| compound | space group | case | functional | remark | result |
|---|---|---|---|---|---|
| (0001)-oriented β-Si3N4 with surface concentrations of 6.0 × 10¹⁴ NH2/cm² and 6.0 × 10¹⁴ NH/cm² | - | intact adsorbed InMe3, adsorption density 0.67 nm⁻² | r2SCAN on r2SCAN+rVV10 geometries | - | adsorbate-induced vacuum level shift relative to the adsorbate-free surface 0.84 eV |
| a-InGaZnO4 at a low density of 5.53 g/cm³ | - | O atom (bonded to 2 Ga and 1 Zn; 2.00 Å from the defect) at interstitial H (charge +1; as a hydroxyl; nearest metals Zn at 2.3 Å, Zn at 2.4 Å, In at 2.5 Å, Ga at 2.7 Å and Ga at 3.4 Å) | r2SCAN meta-GGA | such values missed their lab check; a learned potential made the glass | C_Q(¹⁷O) 3.92 MHz; asymmetry parameter η of the electric field gradient tensor 0.64 |
| the gas-phase reaction HfCp2Cl2 + Si(O)(OSiH3)2 → Hf(OSi(OSiH3)2(cyclo[CHCHCHCHCH]))CpCl2 | - | second reactant: a molecular model of a silanone, which is an Si=O; surface modeled: silica | transition-state theory with Eckart tunneling on r2SCAN-D4//ωB97X-D3(BJ) | not checked against measurements | log10 of the bimolecular rate constant in cm³/(molecule·s) at 100 °C (high-pressure limit) -21.0; log10 of the bimolecular rate constant in cm³/(molecule·s) at 200 °C (high-pressure limit) -20.1; log10 of the bimolecular rate constant in cm³/(molecule·s) at 300 °C (high-pressure limit) -19.4; log10 of the bimolecular rate constant in cm³/(molecule·s) at 400 °C (high-pressure limit) -18.9 |
| gas-phase reaction SiH3(StBu) → SiH2 + tBuSH | - | - | ωB97M(2)//PBE0-D3(BJ) | not checked against measurements | reaction enthalpy at 298 K 274.9 kJ mol⁻¹ |
| (0001) face of AlN with three quarters of its outermost aluminum atoms bound to OH and the remainder to H2O | - | surface O atom (bonded to 2 H and Al; donating an H bond to Cl, donating an H bond to O; level with the adsorbate-free surface's top heavy atom) beside intact adsorbed HfCl4, adsorption density 1.00 nm⁻² | PBEsol ΔSCF on r2SCAN+rVV10 geometries | its lab check passed, but had no case like this; the slab has an unscreened polarization field; the surface is metastable, as it has a lower form; the slab's own field lowers the top's lines by roughly 0.55 eV against the substrate's; at best metastable, as a reacted form is lower; a bond of the surface opens | O 1s BE (vs. E_vac of the adsorbate-free surface, one-point calibration to experiment) 537.63 eV |
| 4H-carborundum | - | hydrogen–carbon complex (H_i–C_Si), 4H polytype, charge -1, Cs symmetry, local vibrational mode: the 2nd highest of 3, a bend or wag of H across its bond to C | PBEsol at r2SCAN's lattice | - | harmonic wavenumber 1299 cm-1 |
| isolated neutral Lu–Au atom pair | - | lowest electronic state found, classical scattering, repulsive part of the potential, vs. center-of-mass energy | scalar-relativistic Hartree-Fock | not checked against measurements | momentum transfer cross-section σmt at a collision energy of 100 eV 5.41 Å²; momentum transfer cross-section σmt at a collision energy of 300 eV 3.58 Å²; momentum transfer cross-section σmt at a collision energy of 1000 eV 2.16 Å²; momentum transfer cross-section σmt at a collision energy of 3000 eV 1.28 Å² |
| H3PO4-promoted aqueous hydrolysis of the Si-Si bond of Si(OH)3-SiH3 (Si cluster model) | - | with 3 extra explicit water molecules and 1 M etchant, via an associative route | r2SCAN-D4/SMD//B3LYP-D4 | this method missed its lab check | ΔG‡(25 °C, largest rise from reactants or any earlier minimum) 95.1 kJ mol⁻¹; base-10 logarithm of the per-bond Eyring rate in s⁻¹ at 25 °C and an etchant concentration of 1 mol L⁻¹ -3.9 |
| wolfram | Im-3m | Y on W's site at the coherent twin boundary on (112) | RPBE on r2SCAN geometries | not checked against measurements; the reference site may not be converged | segregation energy at the site closest to the fault plane (negative = bound) -0.224 eV; segregation energy at the lowest-energy site near the fault (negative = bound) -0.258 eV |
| hafnium zirconate | Pc | silicon-on-hafnium substitution, polar orthorhombic phase, Hf and Zr in alternate (001) planes, charge -1, spin 1/2, about C1 symmetry, nucleus: Si with 3 O at 1.67 to 1.70 Å, part of the defect and with the most spin | HSE06 hybrid DFT | the isotropic part lacks core polarization | ²⁹Si isotropic hyperfine coupling constant -1706 MHz; ²⁹Si anisotropic hyperfine parameter b (with A∥ = a + 2b) -58.9 MHz |
| La-Rh compound LaRh | Cmcm | setting with a shortest and b longest | r2SCAN + Boltzmann transport with electron-phonon scattering | this method missed its lab check | electrical resistivity due to phonon scattering at 295 K, current along a 31.3 uOhm cm; ρb(295 K), phonon-limited 46.2 uOhm cm; c-axis phonon-limited resistivity at 295 K 19.4 uOhm cm; resistivity due to phonon scattering at T = 295 K (1/σ_avg, with σ averaged over directions) 28.5 uOhm cm; carrier mean free path of the electrons at 295 K, as the ρλ product over the electron-phonon resistivity 9.70 nm |
| gas-phase DEA reaction SiHI2 + e⁻ → SiI2 + H⁻ | - | - | B2GP-PLYP-D3(BJ)//ωB97X-D3(BJ) | not checked against measurements | thermochemical threshold at 0 K 1.58 eV |
| SiIOCH(CH2N(CH3)2)(CH3) adsorbate on Si-terminated NiSi2(111) | - | - | rev-vdW-DF2 | - | adsorbate net charge from Bader charge analysis -0.18 e; work function shift on adsorption at 1 adsorbate per 1.15 nm² -0.74 eV; highest harmonic wavenumber of the adsorbate 3047 cm-1 |
| the aqueous cleavage of the Si-N bond of Si(NH2)2(OH)-NHSiH3 (a cluster model of silicon nitride) by water (helped by acetic acid) | - | 3 further explicit waters, etchant at 1 mol/L, associative path | ωB97M-V/C-PCM//B3LYP-D4 | this method missed its lab check | complexation free energy at 25 °C (reactant complex minus separated reactants) 22.4 kJ mol⁻¹; relative Gibbs energy of TS1 (Si-O formation, 25 °C, separated reactants taken as zero) 31.2 kJ mol⁻¹; free energy of intermediate 1 (adduct) at 25 °C with respect to the separated reactants 29.5 kJ mol⁻¹; G(INT2, adduct) − G(separated reactants) at 25 °C 8.2 kJ mol⁻¹; Gibbs free energy of TS3 (2 H transfers) relative to the separated reactants at 25 °C 18.0 kJ mol⁻¹; relative Gibbs energy of intermediate 3 (adduct, 25 °C, separated reactants = 0) -26.5 kJ mol⁻¹ |
| the reaction NbF3* → NbF2* + F* on Si-terminated NbSi2(10-12) | - | - | r2SCAN+rVV10//rev-vdW-DF2 | this method puts whole depositions too far uphill; the surface itself rearranges | reaction energy with each species adsorbed separately -0.22 eV |
| 5-layer stack of WS2 in AbA BcB CaC AcA CbC stacking | - | stacking notation starts at the bottom, capitals mark anions | rev-vdW-DF2 with spin-orbit coupling | not checked against measurements | V_2 − V_1 (mean electrostatic potential at each layer's atoms, layers numbered from the bottom) -51.7 mV; V_3 − V_2 (mean electrostatic potential at each layer's atoms, layers numbered from the bottom) -60.9 mV; V_4 − V_3 (mean electrostatic potential at each layer's atoms, layers numbered from the bottom) -0.8 mV; V_5 − V_4 (mean electrostatic potential at each layer's atoms, layers numbered from the bottom) -67.8 mV |
| adsorbed NH layer on N-terminated ε-phase TaN(10-11) | - | 1.12 nm² surface supercell | r2SCAN+rVV10//rev-vdW-DF2 | not checked against measurements; the surface itself rearranges; a forced packing, past saturation; lies above a mixture of thinner and denser layers in rev-vdW-DF2 | mean formation energy per adsorbate at 14.3 per nm², against NH3(g) and H2(g) 0.37 eV |
| gas-phase dissociative electron attachment e⁻ + BH2(NEtMe) → BH(NEtMe) + H⁻ | - | - | B2GP-PLYP-D3(BJ)//ωB97X-D3(BJ) | not checked against measurements | thermochemical threshold at 0 K 3.94 eV |
| normal-density SiO2 continuous random network generated by bond switching | - | reaction Si-O + NH3 → Si-NH2 + H-O of one molecule with one Si-O bond, a single typical 1.61 Å bond between the attacked Si (bound to 4 O) and the leaving O (bound to 2 Si, bond angle 132°) | r2SCAN on r2SCAN+rVV10 geometries | barely checked against measurements; the glass is a bond-switching model; probably about 0.2 eV too low, to judge by coupled cluster on molecules; the attacked bond doesn't fully break | relative TS energy ΔETS (w.r.t. the gas-phase reactant and guest-free glass) 2.02 eV; energy barrier relative to the most stable pre-reaction complex at the bond 2.05 eV |
| ZrO2 in the polar orthorhombic Pca2_1 structure with La replacing 6.25% and Ga replacing 6.25% of the cations, charge-balanced by vacancies on 3.12% of the O sites | - | zero stress, one Zr28La2Ga2O62 special quasirandom structure (SQS) | r2SCAN+rVV10 | the polar phase is strongly distorted | average volume per cation 34.43 Å^3; avg. polar displacement of anions vs. ideal fluorite lattice sites 0.171 angstrom |
| the reaction Mo(CH2CHCHCH2)* + O* → Mo(CH2CHCCH2)* + OH* on Mo(110) | - | - | harmonic transition-state theory on optB88-vdW//rev-vdW-DF2 | the same calculation in rev-vdW-DF2 missed its lab check on barriers; a bond is so stretched that an adsorbate may be little more than its pieces | log10(k_rev/s⁻¹) at 300 °C, per site at unit coverages 6.4 |
| gas-phase dissociative electron attachment e⁻ + Rh(hfac) → Rh⁻ + hfac | - | hfac: hexafluoroacetylacetonato | B2GP-PLYP-D3(BJ)//ωB97X-D3(BJ) | not checked against measurements; a ground state's spin is unsure; an atom's spin-orbit lowering may be too small | thermochemical threshold at 0 K 2.91 eV |
| model of the nitrided SiO2–4H-SiC(11-20) interface | - | C atom (bonded to 4 Si at 1.91 to 1.96 Å; 0.6 Å into the 4H-SiC from the interface) in a stack | PBEsol ΔSCF on HSE06 geometries | atoms' shifts narrowly missed their lab check; one small model of the interface | C 1s CLS vs. mean BE inside 4H-SiC 0.73 eV; initial-state C 1s binding-energy shift, referenced to the average in the 4H-SiC interior 0.62 eV; final-state contribution to the C 1s core-level shift relative to the mean line inside the 4H-SiC 0.11 eV |
| the reaction CH3C(CH2)C(CH2)CH2* → CH3C(CH)C(CH2)CH2* + H* on Al-terminated RuAl(100) | - | - | r2SCAN+rVV10//rev-vdW-DF2 | not checked against measurements | reaction energy with each species adsorbed separately 0.64 eV |